{"formula": "c-Si", "case": "complex of substitutional sulfur and substitutional sulfur (S_Si–S_Si), net spin 1 μB at charge +1 and 0 μB at charge 0", "xc": "r2SCAN meta-GGA", "remark": "depends on the cell's size", "mass-weighted displacement ΔQ between the charge states (+1/0) [amu^½ Å]": 0.39, "largest displacement of an atom between the charge states (+1/0) [Å]": 0.02}